Computed values

Compound  Case  Theory  Remark  Co-adsorption energy of both molecules before reaction (negative if bound) [eV]  Reaction energy (from the separated reactants to the separated products, at the best site found) [eV]
a-SiO₂ with 4.1 Si-CH₃ groups/nm²  etch step (*O)3Si(CH3) + HF(g) + HF(g) → (*O)2SiF(CH3) + *OH + HF(g) (HF breaking the Si-O back bond, with a second HF as the proton's relay), at the Si that starts bonded to O at 1.61, O at 1.64, O at 1.66 and C at 1.84 Å, whose 1.66 Å bond breaks, 1.45 nm² cell  RPBE//r2SCAN+rVV10  not checked against measurements; one patch of a glass that a learned potential made; one site of one small amorphous model  -0.38  -1.70